Simulation summary

formula & symmetry & system & method & remark & result \\
\hline
NbZrCo4Ge4 & Cmmm & - & DFT (r2SCAN) & - & volume 14 Å³ per atom \\
Hf2GeSb & R3m & Ga-on-Sb substitution (Ga_Sb), substituted fraction x = 1/13 & HSE12 & - & density of states within about 0.4 eV of the Fermi level 0.385 states/eV per atom \\
Ga2In2N3As & P3m1 & (11-20) surface, 7.1 Å thick film & hybrid DFT (HSE06) & - & calculated smallest direct gap 1.049 eV \\
SnPdZr & Pnma & - & DFT (PBEsol) & - & lowest optical phonon at the zone centre (negative if imaginary) 43.83 cm⁻¹ \\
Al2FeCrMg2O8 & Imm2 & - & optB88-vdW & not the ground state; doubtful: it includes the strain energy of another functional's geometry & energy of mixing from MgFeAlO4 and MgCrAlO4 in the Imma structure -1.026 meV/atom \\
Zn4Ag3Co & P4/mmm & - & MACE-MPA-0 (machine-learned potential) & without LO-TO splitting & top optical phonon 189 cm⁻¹ \\
Sc2SiGeO7 & Imma & - & rigid-ion Morse (force field) & - & highest zone-centre vibration of the computed cell 966.9 cm⁻¹ \\
ScCaSb & I4/mmm & - & DFT (PBEsol) & - & volume 27 Å³ per atom \\
CrCsSe2 & R-3m & - & DFT (PBEsol) & - & elastic Debye temperature 253.4 K \\
Cu3SrSi2 & P63/mmc & (10-10) surface, 3.5 Å thick film & optPBE-vdW & doubtful & work function 3.7 eV \\
CuCaO2 & P4/mmm & Na-on-Cu substitution (Na_Cu), substituted fraction x = 1/8 & DFT (r2SCAN) & - & density of states within about 0.4 eV of the Fermi level 0.150 states/eV per atom \\
Rh3YP & I4mm & Pt-on-Rh substitution (Pt_Rh) (12-fold site), substituted fraction x = 1/15 & DFT (r2SCAN) & - & lattice constant a 3.971 Å; lattice constant c 10.40 Å; mean distance from the doped site to its 2 nearest neighbours 2.374 Å; change in volume per atom 0.445 % \\
Ta5Si3 & Fmmm & In substituting for Ta (11-fold site), 1 in 20 & hybrid DFT (HSE06) & - & substitution energy 3.2 eV \\
RuTa4 & I4/m & (110) surface, 5.1 Å thick film & DFT (r2SCAN) & - & surface energy 3.4 J/m² \\
BeNaSb & P63/mmc & - & DFT (PBEsol) & - & energy of formation -0.2 eV per atom \\
MnTiSb & Pnma & (100) surface, 13.4 Å thick film & BEEF-vdW & doubtful & density of states within about 0.2 eV of the Fermi level 0.617 states/eV per atom; spin polarisation near the Fermi level -56.29 %; largest spin moment on one atom 2.965 μB \\
GaZn2CuSr & Imm2 & (010) surface, 8.5 Å thick film & DFT (r2SCAN) & - & surface energy 1.0 J/m² \\
Sc5GeSe5 & C2/m & - & SG4 & - & density of states within about 0.4 eV of the Fermi level 0.246 states/eV per atom \\
Sc5GeTe4 & I4/m & (100) surface, 4.6 Å thick film & HSE03 & doubtful: it includes the strain energy of another functional's geometry & surface energy 0.7 J/m² \\
GaAlIn2Se4 & P1 & - & PET-OMat-S (machine-learned potential) & - & energy of formation -0.6 eV per atom \\
Pt4ZrS5Se5 & Cm & two-dimensional crystal, 2L & HSE06+D3(BJ) & doubtful & ionization potential 6.0 eV \\
Zr2Mg & - & (10-11)-oriented film, t ≈ 14 Å, outermost Mg atoms replaced with In & WC & - & calculated band gap 0.0 eV \\
RbNa5As2 & Immm & (010) surface, 8.9 Å film & sX-LDA & - & calculated smallest direct gap 0.371 eV \\
Si8C7Ge & Pmm2 & N-on-C substitution (N_C) (site 2 of 5), substituted fraction x = 1/14 & DFT (LDA) & doubtful: it includes the strain energy of another functional's geometry & substitution energy -0.9 eV \\